crystal & symmetry & theory & remark & bulk over shear modulus & longitudinal sound speed [km/s] & transverse sound speed [km/s] & mean sound speed [km/s] & Debye temperature [K] & minimum lattice thermal conductivity [W/(m K)] \\
\hline
MnTaB3 & Cmcm & r²SCAN & metallic, and in good metals electrons carry most of the heat & 1.22 & 7.46 & 4.67 & 5.15 & 739 & 2.2 \\
AuRb2H3 & C2/c & r²SCAN & - & 2.17 & 2.06 & 1.10 & 1.23 & 129 & 0.29 \\
WZn2MgN4 & I-42m & r²SCAN & - & 2.23 & 6.04 & 3.20 & 3.58 & 461 & 1.3 \\
Ni2V4P3 & Amm2 & r²SCAN & metallic, and in good metals electrons carry most of the heat & 1.76 & 7.29 & 4.15 & 4.61 & 601 & 1.7 \\
AuCuPdMg3Y3 & P-6 & r²SCAN & metallic, and in good metals electrons carry most of the heat & 3.18 & 4.13 & 1.95 & 2.19 & 233 & 0.57 \\
MnMgB4 & Cmmm & r²SCAN & metallic, and in good metals electrons carry most of the heat & 1.15 & 10.4 & 6.58 & 7.23 & 1047 & 3.1 \\
Fe4Ti3Si4 & Immm & r²SCAN & metallic, and in good metals electrons carry most of the heat & 1.73 & 7.04 & 4.02 & 4.47 & 562 & 1.5 \\
Ge4TeSe3 & R3m & r²SCAN+rVV10 & - & 1.56 & 3.50 & 2.06 & 2.28 & 234 & 0.50 \\
GaAu3Y4 & Pmm2 & r²SCAN & metallic, and in good metals electrons carry most of the heat & 3.88 & 3.58 & 1.57 & 1.77 & 183 & 0.45 \\
C13H13N3O2 & P2_1 & r²SCAN+rVV10 & - & 2.65 & 3.62 & 1.82 & 2.04 & 290 & 0.92 \\
Zn2CuZr & Cmcm & r²SCAN & metallic, and in good metals electrons carry most of the heat & 2.17 & 5.14 & 2.74 & 3.07 & 367 & 0.96 \\
NiPt3Ga & Cmcm & r²SCAN & metallic, and in good metals electrons carry most of the heat & 3.09 & 4.40 & 2.09 & 2.35 & 290 & 0.82 \\